Calculated properties

At the transition-state theory on ωB97M-V//r2SCAN+rVV10 level, the reaction N-H* + Mo(MeCp)(CO)2(NO) → N-Mo(CO)2(NO)* + MeCpH (Mo(MeCp)(CO)2(NO) = dicarbonyl(methylcyclopentadienyl)(nitrosyl)molybdenum) at a full inhibitor layer of acetic acid (bound by AcOH + NH2* → C2H3O2* + NH3; 4.3 per nm²), less one molecule per cell, on amorphous Si₃N₄ surface with 4.3 NH₂ nm⁻² and 4.3 NH nm⁻² (in-plane cell area 1.16 nm², pressure of the gas 10 Pa) (remark: not checked against measurements; its edge-sharing tetrahedra may be unusually reactive; one patch of a glass that a learned potential made; the slab has a lower form; with estimated vibrations) shows a base-10 logarithm of the unimolecular rate constant from the adsorbed state in s⁻¹ at 250 °C of -13.0.
At the transition-state theory on optB88-vdW//r2SCAN+rVV10 level, the reaction O-[C3H9Si]* + RuCp2 → O-Ru(C5H5)* + [C3H9Si]C5H5 (RuCp2 = bis(cyclopentadienyl)ruthenium) at a full inhibitor layer of (dimethylamino)trimethylsilane (bound by SiMe3(NMe2) + H* → SiC3H9* + C2H7N; 2.8 per nm²), less one molecule per cell, on amorphous SiO2 with 4.1 OH per nm² (1.45 nm² cell, gas at 10 Pa) (remark: not checked against measurements; a higher saddle may lie on the way; an unconfirmed saddle; one patch of a glass that a learned potential made; the slab has a lower form; with estimated vibrations) shows a base-10 logarithm of the unimolecular rate constant from the adsorbed state in s⁻¹ at 250 °C of -25.1.